Calculated properties

Formula	Symmetry	Method	Density of states within about 0.4 eV of the Fermi level [states/eV per atom]
intermetallic Sr$_2$Pt$_4$PdGa$_3$	P$\bar{4}$m2, tetragonal	r2SCAN	0.411